{"compound": "vacant As site close to the coherent, pseudomorphic Al0.25Ga0.75As/GaAs(001) interface", "system": "5.0 Å into the Al0.25Ga0.75As from interface 1, at a site bonded to 1 Al + 3 Ga", "method": "HISS", "remark": "one site in one model; includes a wider rearrangement of the stack; the same calculation in HSE06 missed its lab check", "Et − Ev (+1/-1), GaAs [eV]": 0.96}
{"compound": "hydroxylated β-Ga2O3(010), with 5.8 terminal OH and 5.8 bridging OH per nm²", "system": "reaction O-H* + Zr(NMe2)4 → O-Zr(NMe2)3* + HNMe2 (first ligand exchange), 1.37 nm² cell", "method": "HSE06-D3(BJ)//r2SCAN+rVV10", "remark": "r2SCAN+rVV10 missed its lab check on barriers; a barrierless path may exist; a surface atom is also pulled from its site; other bonds change too; the path ends above the lowest product, and the step's own rise may be far lower", "Ea,overall incl. desorption (largest energy increase from any state to a later one) [eV]": 0.86}
{"compound": "reaction Ni(acac)2(g) + SiH3Cl(g) → NiSi(s) + 2 Hacac(g) + HCl(g)", "system": "Hacac: acetylacetone (enol), acac: acetylacetonate", "method": "CCSD(T) with measured sublimation enthalpies and rev-vdW-DF2's formation energy of the solid", "ΔH_298K for the reaction [eV]": -0.68}
{"compound": "solid Zr(C13H14)(OMe)(Me) (C13H14 has SMILES CC(C)(c1ccc[cH-]1)c1ccc[cH-]1)", "system": "molecular crystal, space group P21/c, 4 formula units per primitive cell", "method": "rev-vdW-DF2", "remark": "this method missed its lab check on differences between like compounds; probably too high, as the crystal has no thermal expansion or disorder", "ΔS_sub(298 K, 1 bar) [J/(mol K)]": 227}
{"compound": "ZrSiO4", "space_group": "I41/amd", "system": "vacancy of Si, net spin 0 μB at charge -2 and 1 μB at charge -3, in a metastable form at charge -2", "method": "DFT-HSE06", "remark": "one charge is never the lowest (negative U); a lower electronic state was found; one vibration describes it poorly; such values missed their lab check", "Huang–Rhys factor in charge state -2, starting from the geometry of charge state -3": 49, "effective mode energy in charge state -2, one-dimensional -2/-3 configuration coordinate [meV]": 44, "Huang–Rhys factor in charge state -3, starting from the geometry of charge state -2": 130, "effective mode energy in charge state -3, one-dimensional -2/-3 configuration coordinate [meV]": 35}
{"compound": "bare CoSi2(111), ending in a Si-Co-Si trilayer", "system": "ordered monolayer of the phosphonic acid C4H11O3P (R-PO(OH)2 → RPO3H* + ½ H2, R = butyl), 3.28 molecules per nm², 2 per cell", "method": "BEEF-vdW on rev-vdW-DF2 geometries", "remark": "this kind of calculation missed its lab check; such changes were mostly too negative; a proton has passed between the heads, so the equation gives their average form; includes a rearrangement of the surface", "Φ_coated − Φ_uncoated [eV]": -2.53}
{"compound": "clean Rh(111) surface", "system": "C atom (bonded to 3 H and C; one of 3 alike) of intact adsorbed tBuNH2, coverage 1.01 per nm²", "method": "PBEsol ΔSCF on r2SCAN+rVV10 geometries", "remark": "not checked against measurements", "core-level C 1s binding-energy shift (relative to C bonded to 3 H and C in gaseous tBuNH2, after adding the adsorbate-free surface's work function) [eV]": -0.67}
{"compound": "sapphire (Al2O3)", "system": "Cu_{i}-Ga_{Al} pair, charge +3, spin 1, about C1 symmetry, nucleus: Ga with 6 O at 1.85 to 2.20 Å, part of the defect, 3.78 Å from the atom with the most spin", "method": "DFT-HSE06", "remark": "the isotropic part lacks core polarization", "principal value of A(⁶⁹Ga) closest to zero [MHz]": -1.80, "gallium-69 hyperfine parameter along the principal axis of second-strongest coupling [MHz]": -4.10, "principal value of A(⁶⁹Ga) with the greatest magnitude [MHz]": -4.21}
{"compound": "bare Ru(0001) surface", "system": "ordered monolayer of the carboxylic acid C12H22O2 (R-COOH → RCOO* + ½ H2, R = undec-10-enyl)", "method": "optB88-vdW on rev-vdW-DF2 geometries", "remark": "this kind of calculation missed its lab check", "grafting density σ with minimum energy per molecule (σ = 3.97, 4.54 or 5.29) [molecules/nm²]": 4.54}
{"compound": "ZrC", "space_group": "Fm-3m", "system": "Pt migration by the vacancy mechanism, on Zr's site, paired with a vacancy of Zr", "method": "RPBE on r2SCAN geometries", "remark": "the same calculation in r2SCAN missed its lab check; a lower path may be missing", "Q at fixed vacancy concentration [eV]": 2.92}
{"compound": "bare C54-TiSi2(001)", "system": "N atom (bonded to 2 C and Ta, and to Ti of the surface; one of 2 alike) of intact adsorbed Ta(NtBu)(NEt2)3, coverage 0.64 per nm²", "method": "r2SCAN ΔSCF on r2SCAN+rVV10 geometries", "remark": "its lab check passed, but had no case like this; the thin slab distorts; the surface is metastable, as it has a lower form; partly dissociated, with a bond stretched by over 18%; at best metastable, as a reacted form is lower; a bond of the surface opens", "N 1s core-level binding energy relative to EF (calibrated against one experimental peak) [eV]": 398.15}
{"compound": "Ge(100)-(2×1):H with one H per dimer atom", "system": "etch step (*Ge)2(*GeH)Ge• + CCl4(g) → (*Ge)2(*GeH)GeCl + CCl3(g) (the dangling bond taking Cl from CCl4), 1.28 nm² cell", "method": "r2SCAN+rVV10", "remark": "its k-points omit Γ, so the gap may be too wide", "E_LUMO − E_vac of the slab (after the step, any gaseous product desorbed) [eV]": -3.83}
{"compound": "reaction cyclo[C(CHC)CCHCHCH]* → cyclo[C(CH)CCHCHCH]* + C* on Al-terminated Ni2Al3(10-11)", "method": "rev-vdW-DF2", "C···C distance in the TS, breaking bond [Å]": 2.25, "absolute value of the transition-state imaginary frequency, frozen slab [cm-1]": 156, "net Bader charge on the adsorbate in the activated complex [e]": -4.41, "ZPE correction to the forward barrier [eV]": -0.05}
{"compound": "vapor-phase protolysis VOCl3 + (CH3)3CNH2 -> VO((CH3)3CNH)Cl2 + HCl", "method": "CCSD(T)//ωB97X-D3(BJ)", "remark": "the same calculation in ωB97M-V missed its lab check on transition metals' reaction enthalpies", "ΔH_rxn at 298 K [kJ/mol]": -18.7}
{"compound": "*CH2CH(CH2)O → *CH2CHCH2 + *O over Pt(111)", "method": "r2SCAN+rVV10//rev-vdW-DF2", "remark": "not checked against measurements", "ΔE_rxn (species adsorbed separately) [eV]": -0.41}
{"compound": "cubic Y2O3", "space_group": "Ia-3", "system": "Zr_{Y}-Hf_{Y} pair, charge +1, spin 1/2, on the Y site with 6 O at a mean 2.28 Å and the Y site with 6 O at a mean 2.28 Å, about C1 symmetry, nucleus: O with 1 Hf at 2.09 Å, 1 Zr at 2.21 Å and 2 Y at 2.37 to 2.44 Å, 2.21 Å from the atom with the most spin", "method": "r2SCAN on HSE06 geometries", "remark": "in a test radical the isotropic part was over 25% off the all-electron value", "isotropic hyperfine parameter a for ¹⁷O [MHz]": -17.0, "axial component of the ¹⁷O hyperfine tensor, (A∥ − A_iso)/2 [MHz]": -4.30}